Q: What does DFT (PBEsol) give for CaGeTe2 (space group P4/mmm, No. 123)?
A: The hole effective mass mh* harmonically averaged over directions is 0.120 mₑ, the GH is 28.23 GPa, the Hill Young's modulus EH is 70.65 GPa, the elastic stiffness coefficient c11 is 86.64 GPa and the elastic stiffness coefficient c12 is 43.53 GPa.

Q: What does DFT (PBEsol) give for BaO3Sr2 (space group Immm, No. 71) (remark: doubtful)?
A: The hole effective mass mh* harmonically averaged over directions is 0.903 mₑ.

Q: What does DFT (PBEsol) give for Mg6ZnO7 (space group R-3m)?
A: The hole effective mass mh* harmonically averaged over directions is 1.581 mₑ, the GH is 113.2 GPa, the Hill Young's modulus EH is 276.2 GPa, the elastic stiffness coefficient c11 is 331.5 GPa and the elastic stiffness coefficient c12 is 86.41 GPa.

Q: What does GFN1-xTB (tight binding) give for C5GeSi4 (space group I-4, No. 82)?
A: The hole effective mass mh* harmonically averaged over directions is 0.702 mₑ.

Q: What does DFT (PBEsol) give for ScCN2F (space group Cmcm)?
A: The hole effective mass mh* harmonically averaged over directions is 0.766 mₑ, the GH is 44.75 GPa, the Hill Young's modulus EH is 111.8 GPa, the Hill-averaged Poisson ratio is 0.250 and the polycrystalline P-wave velocity is 6.341 km/s.

Q: What does DFT (r2SCAN) give for BaHf3S8Sr (space group Cm, No. 8)?
A: The hole effective mass mh* harmonically averaged over directions is 1.683 mₑ, the maximum phonon frequency at Γ (simulation cell) is 357.7 cm^-1 and the mixing enthalpy with respect to C2/m Sr2Hf3S8 and C2/m Ba2Hf3S8 is 4.046 meV per atom.

Task: estimate the DFT (PBEsol) result for Ca3S2Te (space group P-3m1, No. 164).
Answer: hole effective mass mh* harmonically averaged over directions 0.423 mₑ, GH 35.11 GPa, Hill Young's modulus EH 86.28 GPa, elastic stiffness coefficient c11 96.57 GPa and elastic stiffness coefficient c12 27.47 GPa

Q: What does DFT (LDA) give for BiO4Sc (space group Cmmm, No. 65) (remark: doubtful: the gap is so narrow that the bands may be inverted)?
A: The hole effective mass mh* harmonically averaged over directions is 1.566 mₑ.

Q: What does r²SCAN+D3(BJ)-ATM give for LiTe2Y (space group I4_1/amd, No. 141)?
A: The hole effective mass mh* harmonically averaged over directions is 0.343 mₑ.

Task: estimate the DFT (PBEsol) result for Ag3Br3Fr2I2 (space group C2/m, No. 12) (remark: doubtful).
Answer: hole effective mass mh* harmonically averaged over directions 1.846 mₑ

Task: estimate the DFT (r2SCAN) result for SrRuZnH6 (space group R3m).
Answer: hole effective mass mh* harmonically averaged over directions 6.715 mₑ

Q: What does MS1 give for In2O11Si3Sn (space group P1, No. 1)?
A: The hole effective mass mh* harmonically averaged over directions is 5.382 mₑ.

Task: estimate the TM result for BaC4Mg3N8 (space group R-3m, No. 166).
Answer: hole effective mass mh* harmonically averaged over directions 0.922 mₑ

Task: estimate the DFT (PBEsol) result for Cd3Mg2Se4Te2Zn (space group Cm, No. 8).
Answer: hole effective mass mh* harmonically averaged over directions 0.293 mₑ, GH 15.34 GPa, Hill Young's modulus EH 41.50 GPa, maximum phonon frequency at Γ (simulation cell) 304.9 cm^-1, mixing enthalpy with respect to P3m1 MgZn2Se2Te and P3m1 MgCd2Se2Te 6.491 meV per atom and Hill-averaged Poisson ratio 0.352

Task: estimate the DFT (LDA) result for magnesium iron hydride (space group Fm-3m, No. 225) (at p = 20 GPa) (remark: doubtful).
Answer: hole effective mass mh* harmonically averaged over directions 7.263 mₑ

Q: What does DFT (LDA) give for Ca5STe4 (space group I-4m2, No. 119)?
A: The hole effective mass mh* harmonically averaged over directions is 1.881 mₑ.

Q: What does DFT (PBEsol) give for Sr2Al3GaS4Se4 (space group Pm)?
A: The hole effective mass mh* harmonically averaged over directions is 0.741 mₑ, the GH is 22.65 GPa, the Hill Young's modulus EH is 56.44 GPa, the maximum phonon frequency at Γ (simulation cell) is 468.9 cm^-1, the mixing enthalpy with respect to Cccm SrGa2S2Se2 and Cccm SrAl2S2Se2 is 0.404 meV per atom and the Hill-averaged Poisson ratio is 0.246.

Task: estimate the GLLB-SC result for SrPdF6 (space group R-3) (remark: doubtful).
Answer: hole effective mass mh* harmonically averaged over directions 4.561 mₑ

Q: What does AM05+U give for SrZnTeO5 (space group C2/c) (remark: doubtful)?
A: The hole effective mass mh* harmonically averaged over directions is 2.311 mₑ.

Q: What does DFT (r2SCAN) give for Mg3Se4Sn (space group I-42m, No. 121)?
A: The hole effective mass mh* harmonically averaged over directions is 0.744 mₑ.

Q: What does r²SCAN+D3(BJ)-ATM+SOC give for K2Sb2Th (space group P-3m1, No. 164)?
A: The hole effective mass mh* harmonically averaged over directions is 0.449 mₑ.

Q: What does DFT (LDA) give for CsLiS (space group P4/nmm) (remark: doubtful)?
A: The hole effective mass mh* harmonically averaged over directions is 1.196 mₑ.

Task: estimate the DFT (PBEsol) result for BaCaBiAsO6 (space group R3).
Answer: hole effective mass mh* harmonically averaged over directions 1.436 mₑ, GH 55.69 GPa, Hill Young's modulus EH 145.8 GPa, elastic stiffness coefficient c11 219.5 GPa, elastic stiffness coefficient c12 97.97 GPa and elastic stiffness coefficient c13 77.83 GPa

Task: estimate the SCAN+rVV10 result for Mg2SnGeN4 (space group Pmn21) (remark: doubtful).
Answer: hole effective mass mh* harmonically averaged over directions 0.732 mₑ